(Ca, Zr)-codoped w-GaN with Ca on 16.7% and Zr on 16.7% of cation sites ((0001) film, biaxial strain ε = 0%, one Ga32Ca8Zr8N48 quasirandom cell, no domain walls) was studied in r2SCAN+rVV10 (remark: this method missed its lab check), where its effective d33 of a film clamped by its substrate, along the film normal equals 6.95 pm/V.
Within LAK on r2SCAN geometries, an In atom (bonded to 5 O; 3.10 Å from the defect) at interstitial H (charge -1; as H on metal; nearest metals In at 1.7 Å, Zn at 2.2 Å, Ga at 3.0 Å, In at 3.1 Å and In at 3.5 Å) in amorphous In-Ga-Zn-O (In:Ga:Zn = 10:1:1) (remark: such values missed their lab check, which had only other elements; a learned potential made the glass; usually not the lowest form at this charge; includes a lasting rearrangement of the glass) is found to have a nuclear quadrupole interaction constant C_Q(¹¹⁵In) of 207 MHz.
Mo(CH3C(O)CHC(CH2)O)(acac)(ads) → Mo(acac)(ads) + CH3C(O)CHC(CH2)O(ads) on Mo(111) (acac: acetylacetonate) was studied in r2SCAN+rVV10//rev-vdW-DF2 (remark: this method puts whole depositions too far uphill), where its reaction energy relative to isolated adsorbed species, without coadsorbate interactions equals -0.31 eV.
Within r2SCAN ΔSCF on HSE06 geometries, an N atom (bonded to 2 Si at 1.74 to 1.75 Å and 1 Ga at 1.97 Å; 0.0 Å from the defect's centre; 1.3 Å into the amorphous Si3N4 from the interface at the Ga face (0001) of GaN) at an N dangling bond (backed by two Si and one Ga) (charge 0; spin moment 1 μB; 1.3 Å into the amorphous Si3N4 from the interface at the Ga face (0001) of GaN) in a stack of Si3N4/GaN structure with polar interfaces (remark: atoms' shifts narrowly missed their lab check; one small model of the interface; the mean of any spin-split line; the carrier is trapped on other atoms nearby) is found to have a N 1s binding energy shift with respect to the same atom without the defect of -1.77 eV.
an added nitrogen atom in amorphous Ru72B28 (in one cell, at the highest saddle of the easiest endless path, with nearby atoms Ru 1.90, Ru 1.92, Ru 2.00, Ru 2.03, B 2.05 Å away, without zero-point energy) was studied in RPBE on rescaled r2SCAN geometries (remark: not checked against measurements; for H in metallic glasses such barriers are mostly above the measured ones; a learned potential made the glass), where its E_a,perm (per atom, vs. N2 gas) equals 2.17 eV.
wurtzite Al0.67Sc0.33N doped with 16.7% Y on the cation sites ((0001) film, +2% biaxial strain, one Al24Sc16Y8N48 SQS, lowest-barrier unconstrained switching path found, 48 f.u.) was studied in r²SCAN (remark: not checked against measurements), where its barrier height for polarization switching equals 30.6 meV per formula unit.
the one-electron, one-H⁺ reduction of the aqueous dianion [VO2F2(OH)]²⁻ giving [VOF2(OH)2]²⁻ was studied in ωB97M-V/C-PCM//B3LYP-D4 with no outer waters (remark: the same calculation in ωB97M-V/SMD missed its lab check), where its E° vs SHE equals 0.90 V.
Within PBE0-D3(BJ)/SMD//B3LYP-D4, SiHF(SiH3)2 + NH2OH → SiF(ONH2)(SiH3)2 + H2 (in water) (purely implicit solvation in pure water, undissociated molecules at 1 M) (remark: checked against only a few measurements) is found to have a change in Gibbs energy on reaction at 25 °C of -56.1 kJ mol⁻¹.
The band of the antisymmetric N-C stretch of CH2 bonded to C and N (mixed with the rock of CH3 bonded to C; rock of CH2 bonded to C and N; one mode per cell) at the reacting site after the step O-H* + SiMe3(NEt2) → O-SiMe2(NEt2)* + CH4 on OH-terminated amorphous SiO2 (4.1 OH nm⁻²) (cell area 1.5 nm²) was studied in r2SCAN+rVV10 (remark: not checked against measurements; one small patch, and a learned potential made the glass; the product may have lower forms), where its infrared intensity per cell for polarization perpendicular to the surface equals 26 km/mol.
Within RPBE//rev-vdW-DF2, CH3CHI adsorbed on Ru(0001) precovered with 1.9 (MeCp) per nm² (1.59 nm² cell) (remark: the same calculation in rev-vdW-DF2 missed its lab check on clean surfaces; an adsorbed state may be short-lived; the clean surface's cell may differ in width) is found to have an adsorption energy difference from the bare surface (positive if weaker) of 0.07 eV.
The reaction Si-O + HCl → Si-Cl + H-O of one molecule with one Si-O bond in Si28B6P4O75 glass (a borophosphosilicate with Si, B and P in the atomic proportions 14:3:2) (attack at Si 4-fold coordinated by O, leaving O linked to 1 B and 1 Si with a 140° bond angle, one 1.6 Å bond chosen for low product energy) was studied in PBE0-D3(BJ) on r2SCAN+rVV10 geometries (remark: the glass is a bond-switching model), where its calculated supercell bandgap at the Γ point prior to insertion of the molecule equals 7.63 eV, its calculated band gap E_g of the simulation cell (Γ point, pre-reactive complex) equals 7.72 eV, its calculated Γ-point band gap of the cell at the transition state equals 7.25 eV and its calculated Γ-point band gap of the product supercell equals 7.71 eV.
Within ωB97X-D3(BJ), the gas-phase reaction HfCpCl3 + B(OH)(OSiH3)2 → Hf(OB(OSiH3)2)Cl3 + CpH (second reactant: a molecular model of boron's hydroxyl; surface modeled: silica) (remark: the new group bends back onto the metal, which a surface may not allow) is found to have an interatomic distance R(Hf-O) of the newly created bond in the first product of 2.00 Å, a Mayer bond order of the new Hf-O bond in the first product of 0.94 and a Hirshfeld charge q(Hf) in the first product of 0.70 e.
Within GGA-PBEsol, Ta72Ti18N10 as a non-crystalline solid (melt-quench model) (remark: a learned potential made the glass) is found to have a typical nearest-neighbour N–N separation of 3.64 Å, a typical N-to-nearest-Ti distance of 2.04 Å, a typical N-to-nearest-Ta distance of 2.10 Å, a typical nearest-neighbour Ti–Ti separation of 2.79 Å, a typical Ti-to-nearest-Ta distance of 2.69 Å and a typical nearest-neighbour Ta–Ta separation of 2.71 Å.
Within r2SCAN molecular dynamics, the W primary knock-on atom (PKA) in Se2 W1 (2H polytype (6 Se neighbours), 150-atom box at 0 K on the r2SCAN+rVV10 lattice, knock-on velocity parallel to [1 -0.71 -0.29 -0.73], 24° from head-on at a bonded neighbour, clearing the Se atom 2.3 Å ahead by 1.0 Å, single 27.1 eV knock-on run) is found to have a final N_vac(Se) of 0.00, a final N_vac(W) of 0.00, a number of surviving interstitials, off-site atoms and antisites of 2, a number of same-species replacements of 0.00 and a final displacement of the primary knock-on atom of 3.4 Å.
Within DD-r2SCAN, a C(Si)-Ge(Si) pair in beta-Si3N4 (spin-polarized, total moment 0 μB at charge state -2 and 1 μB at charge state -3, not the lowest-energy structure but a metastable one at charge state -2) (remark: one charge is never the lowest (negative U)) is found to have a charge-state transition level (-2/-3) referenced to the VBM of 5.66 eV and a charge-state transition level (-2/-3) under the CBM of 1.29 eV.
Within r²SCAN, a Zn atom (bonded to 4 O; 3.83 Å from the defect) at an O vacancy (charge +2; the missing O was bonded to 1 In, 1 Ga and 2 Zn; nearest metals Zn at 2.1 Å, Zn at 2.3 Å, In at 2.4 Å, Ga at 2.4 Å and Zn at 3.3 Å) in amorphous In-Ga-Zn-O (In:Ga:Zn = 2:1:3) (remark: not checked against measurements; a learned potential made the glass; without the cell's charged background, about 0.2 eV higher per unit of positive charge; with the core hole its sign may differ) is found to have an initial-state Zn 1s core-level shift (CLS) from the mean Zn binding energy in the defect-free film of 0.42 eV and an initial-state Zn 1s core-level shift (CLS) from the same atom's binding energy in the pristine structure of 0.16 eV.